{"formula": "(101)-oriented alpha-cristobalite SiO2 with a silanol number of 4.9 OH/nm2 (all single silanols)", "case": "reaction O-Ga(NMe2)2* + NH3 → O-Ga(NH2)(NMe2)* + HNMe2 (co-reactant's ligand exchange; following O-H* + Ga(NMe2)3 → O-Ga(NMe2)2* + HNMe2; the grafted Ga is bonded to one O and one OH of the surface), periodic cell with a 1.63 nm² cross section", "xc": "HSE06-D3(BJ)//r²SCAN+rVV10", "remark": "not checked against measurements", "overall reaction energy ΔE (isolated reactants → isolated products) [eV]": 0.45, "reaction energy from separated reactants to separated products at the most favorable site found [eV]": -0.01, "E(adsorbed products before desorption) − E(separated reactants) [eV]": -0.93, "E_des of the gas-phase product [eV]": 1.37}